Formula	Symmetry	System	Functional	Remark	Result
TiCuGeSi	P4/nmm	-	r²SCAN	-	density of states within about 0.2 eV of the Fermi energy 0.494 states/eV per atom
LaNiAu2(001) surface	Cmcm	film thickness 3.7 Å	HSE	-	density of states within about 0.2 eV of the Fermi energy 0.508 states/eV per atom
Ni3AgSn2Bi	Cm	-	DFT-LDA	-	density of states within about 0.2 eV of the Fermi energy 0.558 states/eV per atom
La3Pt2NiSn3(10-10) surface	P-62m	film thickness 13.1 Å	GGA-PBEsol	-	density of states within about 0.2 eV of the Fermi energy 0.518 states/eV per atom
Y2IrSi(010) surface	Amm2	film thickness 6.2 Å	r²SCAN	-	density of states within about 0.2 eV of the Fermi energy 0.741 states/eV per atom
PtBiS(001) surface	P2_13	film thickness 9.4 Å	r2SCAN+SOC	-	density of states within about 0.2 eV of the Fermi energy 0.341 states/eV per atom
RuRhCo	I4mm	-	HSE	-	density of states within about 0.2 eV of the Fermi energy 0.623 states/eV per atom; spin polarization around the Fermi energy 26.83 %; max. atomic spin moment m_s 2.242 μB
MgScIr2Ga2(11-20) surface	P-3m1	film thickness 8.7 Å	HSE	doubtful	density of states within about 0.2 eV of the Fermi energy 0.333 states/eV per atom
LiTl	Pm-3m	-	HSE	-	density of states within about 0.2 eV of the Fermi energy 0.302 states/eV per atom; Fermi-surface average of v_F 14.60 10⁵ m/s
RhPt2Al3(110) surface	P4/mmm	film thickness 4.1 Å	optB86b-vdW	-	density of states within about 0.2 eV of the Fermi energy 0.580 states/eV per atom
Ti2Ru3Al(110) surface	P4/mmm	film thickness 8.6 Å	GGA-PBEsol	-	density of states within about 0.2 eV of the Fermi energy 0.728 states/eV per atom
NiS2	Pnnm	-	r²SCAN	-	density of states within about 0.2 eV of the Fermi energy 0.758 states/eV per atom
Ba2PtGa(11-20) surface	R3m	film thickness 6.7 Å	MVS	-	density of states within about 0.2 eV of the Fermi energy 1.009 states/eV per atom
BaFe2Se4	I4/m	-	vdW-DF-cx	not the ground state; doubtful	density of states within about 0.2 eV of the Fermi energy 0.831 states/eV per atom
ScPtGe(001) surface	Pnma	film thickness 14.8 Å	HSE	doubtful	density of states within about 0.2 eV of the Fermi energy 0.369 states/eV per atom
Y4CoPd(001) surface	C2/c	film thickness 10.2 Å	BEEF-vdW	-	density of states within about 0.2 eV of the Fermi energy 1.164 states/eV per atom
TaCo5(100) surface	Cmmm	film thickness 7.1 Å	r²SCAN	-	density of states within about 0.2 eV of the Fermi energy 0.731 states/eV per atom; spin polarization around the Fermi energy -18.65 %; max. atomic spin moment m_s 1.968 μB
Mg3Hf2	R-3m	(11-20) surface, 7.9 Å film	r²SCAN	doubtful	density of states within about 0.2 eV of the Fermi energy 0.839 states/eV per atom
L12 ZrPt3	Pm-3m	(111) surface, 4.6 Å film	r²SCAN	-	density of states within about 0.2 eV of the Fermi energy 0.907 states/eV per atom
Sc2TiB6(10-10) surface	P6/mmm	film thickness 13.9 Å	TM	-	density of states within about 0.2 eV of the Fermi energy 0.315 states/eV per atom
TiV2C(010) surface	Cmcm	film thickness 13.0 Å	r²SCAN	-	density of states within about 0.2 eV of the Fermi energy 0.738 states/eV per atom
HfAu5Zn4	P4/mmm	(110) surface, 6.6 Å film	GGA-PBEsol	doubtful	density of states within about 0.2 eV of the Fermi energy 0.483 states/eV per atom
HfGeTe	-	(100) thin film, ca. 10 Å thick, outermost germanium exchanged for tin	HSEsol+SOC	doubtful	density of states within about 0.2 eV of the Fermi energy 0.197 states/eV per atom
Hf4AlC2Se(11-20) surface	P-6m2	film thickness 8.3 Å	DFT-LDA	-	density of states within about 0.2 eV of the Fermi energy 0.562 states/eV per atom
Mn3Rh2Pt(10-10) surface	P-3m1	film thickness 7.4 Å	vdW-DF2	-	density of states within about 0.2 eV of the Fermi energy 0.987 states/eV per atom; spin polarization around the Fermi energy 33.79 %; max. atomic spin moment m_s 4.193 μB
Nb2O3(100) surface	C2/c	film thickness 8.2 Å	r²SCAN	-	density of states within about 0.2 eV of the Fermi energy 0.247 states/eV per atom
SrMgAg	-	(100) thin film, approximately 9 Å thick, indexed in the ordered unit cell, with Cu on the outermost Ag sites	GGA-PBEsol	-	density of states within about 0.2 eV of the Fermi energy 0.577 states/eV per atom
TiTaWAl(110) surface	P4mm	film thickness 4.6 Å	HSE	-	density of states within about 0.2 eV of the Fermi energy 0.627 states/eV per atom
MnCo4Ni4(100) surface	I4/mmm	film thickness 7.4 Å	GGA-PBEsol	-	density of states within about 0.2 eV of the Fermi energy 1.254 states/eV per atom; spin polarization around the Fermi energy -51.52 %; max. atomic spin moment m_s 3.014 μB
Au8Sn	I4/mmm	(100) surface, 8.8 Å film	TASK	-	density of states within about 0.2 eV of the Fermi energy 0.274 states/eV per atom
MgZrPd2(110) surface	Fm-3m	film thickness 11.4 Å	rVV10	-	density of states within about 0.2 eV of the Fermi energy 0.757 states/eV per atom
CoCu3In6	P3m1	-	GGA-PBEsol	-	density of states within about 0.2 eV of the Fermi energy 0.330 states/eV per atom